First-principles data

We ran r2SCAN+rVV10 on MgCdTe₂(110) surface in Pmn2₁ (outermost layer MgCdTe₂, subsurface MgCdTe₂) and found that its calculated E_g(surface) is 2.01 eV.

We ran DFT (r2SCAN) on the (010) surface of Ag2GeS3 in Cmc21 (ending in Ag2S over Ge) and found that its calculated E_g(surface) is 0.94 eV.

We ran DFT (r2SCAN) on Ca₂NiRuO₆(001) surface in C2/m (outermost layer half a plane of Ni, subsurface O) and found that its calculated E_g(surface) is 0.23 eV.

When 6-MnP₄(010) surface (outermost layer half a plane of P, subsurface P) is calculated with DFT (r2SCAN), the calculated E_g(surface) is 0.00 eV.

We ran DFT (r2SCAN) on the (001) surface of Ba3MgGeN4 in Pnna (ending in 3 Ba over 2 N) and found that its calculated E_g(surface) is 1.07 eV.

When BaC₂O₄(1̄12) surface in P1̄ (outermost layer 2 O (out of BaO₂), subsurface Ba (out of BaO₂) and O) is calculated with DFT (r2SCAN), the calculated E_g(surface) is 3.20 eV.

We ran DFT (r2SCAN) on MgTiN₂(112̄6) surface in R3̄m (outermost layer N, subsurface MgTi) and found that its calculated E_g(surface) is 0.64 eV.

We ran DFT (r2SCAN) on Ca₂Ta₂O₇(010) surface in Cmc2₁ (outermost layer CaO, subsurface O) and found that its calculated E_g(surface) is 3.58 eV.

When the (10-2) surface of BiMgVO5 in P21/c (ending in half a plane of O over half a plane of O and Mg) is calculated with DFT (r2SCAN), the calculated E_g(surface) is 3.13 eV.

When the (10-1) surface of Y3VO5(OH)3 in P21/m (ending in Y over O3H2) is calculated with r2SCAN+U, the calculated E_g(surface) is 1.61 eV.

We ran DFT (r2SCAN) on beta-LiGaO₂(010) surface (outermost layer LiGaO₂, subsurface LiGaO₂) and found that its calculated E_g(surface) is 3.53 eV.

We ran DFT (r2SCAN) on Ba₂Cu₃VS₆(110) surface in C2/c (outermost layer S, subsurface S and Ba) and found that its calculated E_g(surface) is 0.64 eV.

When Tutton's salt Cs₂Fe(SO₄)₂·6H₂O(102̄) surface (outermost layer H (out of OH), subsurface O, 2 H, H, O (out of OH) and OH) is calculated with r2SCAN+U, the calculated E_g(surface) is 3.18 eV.

We ran DFT (r2SCAN) on the (10-10) surface of Ba3Co(CN)3 in P63/m (ending in N over Ba) and found that its calculated E_g(surface) is 0.79 eV.

We ran DFT (r2SCAN) on LaInIrO₆(101̄0) surface in P3̄1c (outermost layer In (out of InIrO₂), subsurface 2 O, IrO₂ (out of InIrO₂), 2 O, 2 La, 2 O and InIrO₂) and found that its calculated E_g(surface) is 0.24 eV.

We ran DFT (r2SCAN) on the (001) surface of Sn3GeO5 in P21 (ending in half a plane of Sn over Sn) and found that its calculated E_g(surface) is 1.88 eV.

When Gd(NO₃)(OH)₂(001) surface in P2₁ (outermost layer O (out of NO₂), subsurface NO (out of NO₂) and O) is calculated with r2SCAN+rVV10, the calculated E_g(surface) is 3.71 eV.

We ran r2SCAN+U on a (010) slab of Sr₂Mn(PO₄)(P₂O₇) in P2₁/c (outermost layer Sr (out of SrMnPO₃), subsurface O, O (out of PO₃), O, PO₂ (out of PO₃), MnPO (out of SrMnPO) and 2 O) and found that its calculated E_g(surface) is 0.85 eV.

When the (011) surface of CaSe2O5 in Pbca (ending in half a plane of O over half a plane of O and Se) is calculated with DFT (r2SCAN), the calculated E_g(surface) is 3.10 eV.

We ran r2SCAN+U on the (110) surface of SrCoGe2O6 in C2/c (ending in O over CoO) and found that its calculated E_g(surface) is 2.77 eV.

When the (01-1) surface of alpha-Y2Si2O7 in P-1 (ending in 3 O over O) is calculated with DFT (r2SCAN), the calculated E_g(surface) is 5.07 eV.

When BiCuSF₂(130) surface in Cmcm (outermost layer S, subsurface Bi) is calculated with DFT (r2SCAN), the calculated E_g(surface) is 1.71 eV.

When Sr₂P₄O₁₂·6H₂O(100) surface in P1̄ (outermost layer Sr, subsurface O) is calculated with DFT (r2SCAN), the calculated E_g(surface) is 6.18 eV.

We ran DFT (r2SCAN) on the (010) surface of ScAl3N4 in Cm (ending in ScAl3N4 over ScAl3N4) and found that its calculated E_g(surface) is 3.10 eV.

We ran DFT (r2SCAN) on the (11-20) surface of CaPtF6 in P-31c (ending in F over 2 F) and found that its calculated E_g(surface) is 2.78 eV.

When the (0001) surface of WSeS in P-3m1 (ending in Se over W, Se and S) is calculated with r2SCAN+rVV10, the calculated E_g(surface) is 0.85 eV.

When the (11-20) surface of NiTiO3 in R3c (ending in O over O and O) is calculated with r2SCAN+U, the calculated E_g(surface) is 3.07 eV.

We ran DFT (r2SCAN) on K₂TiF₆(0001) surface in P3̄m1 (outermost layer K, subsurface 3 F) and found that its calculated E_g(surface) is 5.47 eV.

We ran DFT (r2SCAN) on MgTi₂O₂(PO₄)₂(001) surface in P2₁/c (outermost layer Ti, subsurface 2 O) and found that its calculated E_g(surface) is 3.24 eV.

When HfTiO₄(010) surface in Cmmm (outermost layer O, subsurface HfTiO₂) is calculated with DFT (r2SCAN), the calculated E_g(surface) is 2.41 eV.

When rhombohedral La₂CoMnO₆(101̄1) surface (outermost layer half a plane of Co, subsurface O) is calculated with r2SCAN+U, the calculated E_g(surface) is 1.39 eV.

When Ba₃O₂S(101̄1) surface in P3̄m1 (outermost layer half a plane of S, subsurface Ba) is calculated with DFT (r2SCAN), the calculated E_g(surface) is 2.04 eV.